DFT results

At the rev-vdW-DF2 level, F-precovered Ir(111) (13.6 F per nm²) with adsorbed N2H4 (supercell area of 1.03 nm²) shows a minimum adsorbate–surface N–Ir distance of 2.12 Å, a nitrogen–hydrogen bond length in the adsorbate of 1.04 Å and an internal N-N bond length of the adsorbate of 1.48 Å.